According to r2SCAN+rVV10, originally adsorbate-free NiSi(010) (space group setting Pnma, shortest cell edge b) after an uptake of 28.3 O atoms/nm² (surface area of 1.13 nm² per cell) (remark: a rebuilt layer, which a real surface needn't reach; r2SCAN+rVV10's magnetism here may be an artefact; the starting surface has a lower form) has a mean Bader charge before the modification (surface Si bonded to 4 O of the added atoms) of 0.28 e and a mean Bader charge after the modification (surface Si bonded to 4 O of the added atoms) of 3.35 e.
At the r2SCAN+rVV10 level, pristine GaN(10-10) after adsorption of 6.1 HBr/nm² (surface area of 0.99 nm² per cell) shows a mean Bader charge before the modification (surface Ga bonded to 1 Br of the added atoms) of 1.55 e, a mean Bader charge after the modification (surface Ga bonded to 1 Br of the added atoms) of 1.61 e, a mean length of the intact back bonds to N before the modification (surface Ga bonded to 1 Br of the added atoms) of 1.867 Å and a mean length of the intact back bonds to N after the modification (surface Ga bonded to 1 Br of the added atoms) of 1.947 Å.